Simulation summary

* In-Ga-O in the amorphous phase (In:Ga at. ratio 1:2), O atom (neighbours Ga at 1.84 Å (which has 4 O), Ga at 1.87 Å (5 O), Ga at 1.91 Å (4 O)), quenched structure 8, no defects, broadening of 1 eV, energy axis shifted so the ZnO peak matches experiment: LAK with a full core hole on r²SCAN geometries (remark: such values missed their lab check; a learned potential made the glass) photon energy at which the O K-edge absorption cross section first reaches 0.25 Mb 533.43 eV, centroid energy of the O K-edge absorption spectrum between 528 and 548 eV 538.89 eV, O K-edge XAS peak position (only peak) 535.8 eV
* amorphous InGaZnO4 (cooled at 3 K/ps), O atom (neighbours Ga at 1.89 Å (which has 5 O), Zn at 2.11 Å (5 O), In at 2.13 Å (6 O), In at 2.25 Å (6 O)), defect-free, quenched sample 8, 1 eV broadening, energy scale calibrated to ZnO's measured peak: LAK with a full core hole on r²SCAN geometries (remark: such values missed their lab check; a learned potential made the glass) photon energy at which the O K-edge absorption cross section first reaches 0.25 Mb 532.35 eV, centroid energy of the O K-edge absorption spectrum between 528 and 548 eV 538.51 eV, O K-edge NEXAFS peak position (1st of 3) 533.9 eV, O K-edge XAS peak position (peak 2 of 3) 537.6 eV, O K-edge XAS peak energy E_peak (3rd of 3) 540.6 eV
* a-InGaZnO (In:Ga:Zn = 3:2:1), O atom (neighbours Ga at 1.84 Å (which has 4 O), Zn at 2.11 Å (5 O), In at 2.18 Å (6 O), In at 2.20 Å (6 O)), quenched structure 5, no defects, broadening of 1 eV, energy axis shifted so the ZnO peak matches experiment: LAK with a full core hole on r²SCAN geometries (remark: such values missed their lab check; a learned potential made the glass) photon energy at which the O K-edge absorption cross section first reaches 0.25 Mb 532.23 eV, centroid energy of the O K-edge absorption spectrum between 528 and 548 eV 538.43 eV, O K-edge NEXAFS peak position (1st of 2) 536.6 eV, O K-edge XAS peak position (peak 2 of 2) 541.6 eV
* Ga-Zn-O in the amorphous phase (Ga:Zn at. ratio 2:1), O atom (neighbours Ga at 1.92 Å (which has 4 O), Zn at 1.94 Å (4 O), Zn at 2.00 Å (4 O), Zn at 2.16 Å (4 O)), quenched structure 4, no defects, broadening of 1 eV, energy axis shifted so the ZnO peak matches experiment: r²SCAN with a full core hole (remark: such values missed their lab check; a learned potential made the glass) photon energy at which the O K-edge absorption cross section first reaches 0.25 Mb 532.41 eV, centroid energy of the O K-edge absorption spectrum between 528 and 548 eV 538.78 eV, O K-edge NEXAFS peak position (1st of 4) 534.8 eV, O K-edge XAS peak position (peak 2 of 4) 537.9 eV, O K-edge XAS peak energy E_peak (3rd of 4) 541.8 eV, O K-edge XAS peak position (4th of 4 peaks) 544.8 eV
* a-InGaZnO (In:Ga:Zn = 2:3:1), O atom (of a hydroxyl; neighbours Ga at 1.89 Å (which has 5 O), In at 2.10 Å (6 O), Zn at 2.27 Å (5 O); H at 0.990 Å; 0.99 Å from the defect) at interstitial H (charge +1; as a hydroxyl; nearest metals Ga at 2.4 Å, Ga at 2.5 Å, Ga at 2.6 Å, In at 2.8 Å and Zn at 2.8 Å), spectrum broadened by 1 eV, photon energies calibrated using the experimental ZnO peak: r²SCAN with a full core hole (remark: such values missed their lab check; a learned potential made the glass) photon energy at which the O K-edge absorption cross section first reaches 0.25 Mb 533.88 eV, centroid energy of the O K-edge absorption spectrum between 528 and 548 eV 540.05 eV, O K-edge NEXAFS peak position (1st of 2) 536.4 eV, O K-edge XAS peak position (peak 2 of 2) 539.8 eV
* amorphous In-Zn oxide (In:Zn = 5:1), O atom (neighbours Zn at 1.86 Å (which has 4 O), Zn at 2.01 Å (5 O), In at 2.12 Å (5 O), In at 2.27 Å (5 O); 2.72 Å from the defect) at an O vacancy (charge 0; the missing O was bonded to 2 In and 2 Zn; nearest metals In at 1.6 Å, Zn at 1.9 Å, In at 2.2 Å, Zn at 2.7 Å and In at 3.8 Å), 1 eV broadening, energy scale calibrated to ZnO's measured peak: r²SCAN with a full core hole (remark: such values missed their lab check; a learned potential made the glass; it may ionize in a larger cell) photon energy at which the O K-edge absorption cross section first reaches 0.25 Mb 531.84 eV, centroid energy of the O K-edge absorption spectrum between 528 and 548 eV 538.66 eV, O K-edge NEXAFS peak position (1st of 2) 534.3 eV, O K-edge XAS peak position (peak 2 of 2) 538.8 eV
* In-Zn-O in the amorphous phase (In:Zn at. ratio 1:2), O atom (neighbours Zn at 2.01 Å (which has 4 O), Zn at 2.01 Å (4 O), Zn at 2.04 Å (4 O), In at 2.21 Å (6 O)), quenched structure 7, no defects, broadening of 1 eV, energy axis shifted so the ZnO peak matches experiment: r²SCAN with half a core hole (remark: such values missed their lab check; a learned potential made the glass) photon energy at which the O K-edge absorption cross section first reaches 0.25 Mb 531.90 eV, centroid energy of the O K-edge absorption spectrum between 528 and 548 eV 538.25 eV, O K-edge XAS peak position (only peak) 535.3 eV
* a-InGaZnO (In:Ga:Zn = 10:1:1), mean spectrum of 8 random O atoms, quenched structure 7, no defects, broadening of 1 eV, energy axis shifted so the ZnO peak matches experiment: r²SCAN with half a core hole (remark: such values missed their lab check; a learned potential made the glass) photon energy at which the O K-edge absorption cross section first reaches 0.25 Mb 531.34 eV, centroid energy of the O K-edge absorption spectrum between 528 and 548 eV 538.55 eV, O K-edge NEXAFS peak position (1st of 2) 533.5 eV, O K-edge XAS peak position (peak 2 of 2) 538.9 eV
* In-Zn-O in the amorphous phase (In:Zn at. ratio 1:5), O atom (neighbours Zn at 1.94 Å (which has 4 O), Zn at 2.02 Å (4 O), Zn at 2.10 Å (4 O), In at 2.11 Å (5 O)), quenched structure 3, no defects, broadening of 1 eV, energy axis shifted so the ZnO peak matches experiment: r²SCAN with half a core hole (remark: such values missed their lab check; a learned potential made the glass) photon energy at which the O K-edge absorption cross section first reaches 0.25 Mb 531.22 eV, centroid energy of the O K-edge absorption spectrum between 528 and 548 eV 538.52 eV, O K-edge NEXAFS peak position (1st of 3) 532.6 eV, O K-edge XAS peak position (peak 2 of 3) 534.7 eV, O K-edge XAS peak energy E_peak (3rd of 3) 538.9 eV
* In-Ga-O in the amorphous phase (In:Ga at. ratio 3:1), O atom (neighbours Ga at 1.90 Å (which has 6 O), In at 2.15 Å (5 O), In at 2.29 Å (6 O)), quenched structure 6, no defects, broadening of 1 eV, energy axis shifted so the ZnO peak matches experiment: r²SCAN with a full core hole (remark: such values missed their lab check; a learned potential made the glass) photon energy at which the O K-edge absorption cross section first reaches 0.25 Mb 530.93 eV, centroid energy of the O K-edge absorption spectrum between 528 and 548 eV 538.43 eV, O K-edge NEXAFS peak position (1st of 4) 532.3 eV, O K-edge XAS peak position (peak 2 of 4) 534.2 eV, O K-edge XAS peak energy E_peak (3rd of 4) 539.2 eV, O K-edge XAS peak position (4th of 4 peaks) 542.5 eV
* Ga-Zn-O in the amorphous phase (Ga:Zn at. ratio 5:1), O atom (neighbours Ga at 1.86 Å (which has 4 O), Ga at 1.87 Å (4 O), Zn at 1.97 Å (4 O); 2.23 Å from the defect) at an O vacancy (charge +2; the missing O was bonded to 2 Ga and 1 Zn; nearest metals Ga at 2.0 Å, Zn at 2.4 Å, Ga at 2.9 Å, Ga at 3.0 Å and Ga at 3.1 Å), spectrum broadened by 1 eV, photon energies calibrated using the experimental ZnO peak: r²SCAN with a full core hole (remark: such values missed their lab check; a learned potential made the glass; includes a lasting rearrangement of the glass) photon energy at which the O K-edge absorption cross section first reaches 0.25 Mb 532.91 eV, centroid energy of the O K-edge absorption spectrum between 528 and 548 eV 538.56 eV, O K-edge NEXAFS peak position (1st of 2) 534.3 eV, O K-edge XAS peak position (peak 2 of 2) 536.7 eV
* a-InGaZnO (In:Ga:Zn = 2:1:3), hydroxyl's O at interstitial H (charge +1): LAK with a full core hole on r²SCAN geometries (remark: such values missed their lab check; a learned potential made the glass; some sites include a lasting rearrangement of the glass) mean O K-edge absorption onset over 29 sites (cross-section threshold 0.25 Mb, 1 eV broadening, calibrated to the measured ZnO peak) 533.45 eV, min E_onset of the O K edge (29 sites, σ_abs = 0.25 Mb, broadening 1 eV, aligned to exp. ZnO peak) 532.73 eV, O K-edge XANES onset energy (maximum across 29 sites, 0.25 Mb cross-section criterion, 1 eV broadening, energy scale aligned with the measured ZnO peak) 534.18 eV, standard deviation (1σ) of the O K-edge absorption onset over 29 sites 0.34 eV, mean O K-edge absorption threshold energy over the 8 sites coordinated to 2 In and 1 Zn (defined at 0.25 Mb, 1 eV broadening, energy axis calibrated on the measured ZnO peak) 533.27 eV, mean O K-edge absorption onset over the 3 sites bonded to 3 In (cross-section threshold 0.25 Mb, 1 eV broadening, calibrated to the measured ZnO peak) 533.36 eV